Computed values

1. zinc-blende AlP [F-43m]: r2SCAN optical permittivity ε<sub>opt</sub> 7.33, minimum optical phonon frequency at q = 0 439 cm-1, highest Γ-point phonon frequency including LO–TO splitting 500 cm-1; vs expt.: electronic permittivity 7.54
2. Rb2GeBr4 [I4/mmm]: r2SCAN optical permittivity ε<sub>opt</sub> 4.92
3. LiSbTeO6 [P312]: r2SCAN optical permittivity ε<sub>opt</sub> 3.37, lowest optical phonon frequency 129 cm-1, highest Γ-point phonon frequency including LO–TO splitting 731 cm-1, frequency of Li vibrating in phase with its periodic images 201 cm-1
4. monazite-type LaAsO<sub>4</sub> [#14]: r2SCAN optical permittivity ε<sub>opt</sub> 3.59, minimum optical phonon frequency at q = 0 73 cm-1, highest Γ-point phonon frequency including LO–TO splitting 911 cm-1
5. KBaP [#194]: r2SCAN optical permittivity ε<sub>opt</sub> 6.80
6. CsCl-type LiCl: r2SCAN optical permittivity ε<sub>opt</sub> 2.93; vs expt.: LiCl (Fm-3m): electronic permittivity 2.78
7. CsTlCO<sub>3</sub> [#156]: r2SCAN optical permittivity ε<sub>opt</sub> 3.14, minimum optical phonon frequency at q = 0 39 cm-1, highest Γ-point phonon frequency including LO–TO splitting 1451 cm-1
8. elpasolite K<sub>2</sub>LiScF<sub>6</sub>: r2SCAN optical permittivity ε<sub>opt</sub> 2.15, lowest optical phonon frequency 62 cm-1, highest Γ-point phonon frequency including LO–TO splitting 576 cm-1, dielectric factor 1/ε∞ − 1/ε0 in the Fröhlich coupling 0.350
9. WO<sub>3</sub> [#9]: r2SCAN optical permittivity ε<sub>opt</sub> 4.39, lowest optical phonon frequency 63 cm-1, highest Γ-point phonon frequency including LO–TO splitting 1006 cm-1, maximum refractive index n over all polarization directions 2.10, maximum principal value of the tungsten Born effective charge tensor 12.38 e; vs expt.: WO3 (P21/c): electronic permittivity 5 (300 K)
10. Ca<sub>3</sub>PbF<sub>8</sub> [#221]: HSE06 optical permittivity ε<sub>opt</sub> 2.35, minimum optical phonon frequency at q = 0 93 cm-1, highest Γ-point phonon frequency including LO–TO splitting 430 cm-1
11. Ba<sub>2</sub>LaN<sub>2</sub>Cl [#164]: r2SCAN optical permittivity ε<sub>opt</sub> 5.99
12. Cu<sub>3</sub>VSe<sub>4</sub> [#31]: r2SCAN optical permittivity ε<sub>opt</sub> 10.19, minimum optical phonon frequency at q = 0 38 cm-1, highest Γ-point phonon frequency including LO–TO splitting 371 cm-1
13. KCu2AsS4 [I-42m]: r2SCAN optical permittivity ε<sub>opt</sub> 7.71, lowest optical phonon frequency 54 cm-1, highest Γ-point phonon frequency including LO–TO splitting 401 cm-1, frequency of Cu vibrating in phase with its periodic images 93 cm-1
14. CdAs<sub>2</sub>O<sub>6</sub> [#162]: r2SCAN optical permittivity ε<sub>opt</sub> 3.77, minimum optical phonon frequency at q = 0 134 cm-1, highest Γ-point phonon frequency including LO–TO splitting 773 cm-1
15. Ga<sub>2</sub>S<sub>3</sub> [#36]: r2SCAN optical permittivity ε<sub>opt</sub> 5.85; vs expt.: Ga2S3 (γ, F-43m): electronic permittivity 5.8 (298 K, infrared reflectivity)
16. SrUON<sub>2</sub> [#123]: r2SCAN optical permittivity ε<sub>opt</sub> 8.81, lowest optical phonon frequency 39 cm-1, highest Γ-point phonon frequency including LO–TO splitting 802 cm-1, frequency of Sr vibrating in phase with its periodic images 85 cm-1
17. Sc<sub>2</sub>O<sub>2</sub>S [#194]: r2SCAN optical permittivity ε<sub>opt</sub> 5.81, minimum optical phonon frequency at q = 0 99 cm-1, highest Γ-point phonon frequency including LO–TO splitting 624 cm-1
18. Ba2ZnF6 [I4/mmm]: HSE06 optical permittivity ε<sub>opt</sub> 2.40, minimum optical phonon frequency at q = 0 53 cm-1, highest Γ-point phonon frequency including LO–TO splitting 490 cm-1
19. CsHgNbTe4 [I-4]: r2SCAN optical permittivity ε<sub>opt</sub> 6.88, lowest optical phonon frequency 25 cm-1, highest Γ-point phonon frequency including LO–TO splitting 259 cm-1, Cs Einstein frequency (other atoms held fixed) 39 cm-1
20. KAg<sub>2</sub>SbS<sub>4</sub> [#121]: r2SCAN optical permittivity ε<sub>opt</sub> 6.08
21. KNaLuF<sub>5</sub> [#40]: r2SCAN optical permittivity ε<sub>opt</sub> 2.05
22. (C<sub>4</sub>H<sub>5</sub>O<sub>2</sub>N<sub>3</sub>)(NH<sub>3</sub>) [#1]: HSE06+D3 optical permittivity ε<sub>opt</sub> 2.67, minimum optical phonon frequency at q = 0 73 cm-1, highest Γ-point phonon frequency including LO–TO splitting 3625 cm-1
23. CsSrF<sub>3</sub> [#221]: r2SCAN optical permittivity ε<sub>opt</sub> 2.16, minimum optical phonon frequency at q = 0 41 cm-1, highest Γ-point phonon frequency including LO–TO splitting 416 cm-1
24. Li2SO4·H2O [P21]: r2SCAN optical permittivity ε<sub>opt</sub> 2.19, minimum optical phonon frequency at q = 0 75 cm-1, highest Γ-point phonon frequency including LO–TO splitting 3661 cm-1
25. Rb3Cd2Cl7 [I4/mmm]: r2SCAN optical permittivity ε<sub>opt</sub> 2.82
26. ZnNi(CN)4 [P42/mmc]: r2SCAN optical permittivity ε<sub>opt</sub> 1.79, minimum optical phonon frequency at q = 0 53 cm-1, highest Γ-point phonon frequency including LO–TO splitting 2273 cm-1
27. GeOsS [#31]: PBEsol optical permittivity ε<sub>opt</sub> 18.96, minimum optical phonon frequency at q = 0 112 cm-1, highest Γ-point phonon frequency including LO–TO splitting 461 cm-1, mean Born effective charge Z* of osmium -5.68 e, maximum refractive index n over all polarization directions 4.70
28. PbBrCl<sub>3</sub> [#11]: r2SCAN optical permittivity ε<sub>opt</sub> 4.61
29. NaC4N3 [P6322]: r2SCAN optical permittivity ε<sub>opt</sub> 2.52, minimum optical phonon frequency at q = 0 46 cm-1, highest Γ-point phonon frequency including LO–TO splitting 2284 cm-1
30. BaIBr [#62]: r2SCAN optical permittivity ε<sub>opt</sub> 3.86
31. AlGaNa₂Si₂O₈ [P4̄, no. 81]: r2SCAN optical permittivity ε<sub>opt</sub> 2.39, minimum optical phonon frequency at q = 0 72 cm-1, highest Γ-point phonon frequency including LO–TO splitting 1069 cm-1, mean polar phonon frequency 217 cm-1
32. K<sub>3</sub>Nb<sub>3</sub>W<sub>2</sub>O<sub>15</sub> [#35]: r2SCAN optical permittivity ε<sub>opt</sub> 5.02, lowest optical phonon frequency 20 cm-1, highest Γ-point phonon frequency including LO–TO splitting 946 cm-1, maximum principal value of the niobium Born effective charge tensor 9.79 e, maximum refractive index n over all polarization directions 2.31